Computed values

With PET-MAD-S 1.6 (machine-learned potential), we obtain for YSc2InN4 in No. 10 a bulk modulus of 176 GPa.

Calculations on rock salt YN with LAK yield a bulk modulus of 167 GPa.

Calculations on rock salt CdS in No. 225 with r2SCAN meta-GGA yield a bulk modulus of 82 GPa. As measured, CdS (P63mc) has a bulk modulus of 59 GPa.

With PET-OMat-S (machine-learned potential), we obtain for Cu2CdPb in No. 225 a bulk modulus of 68 GPa.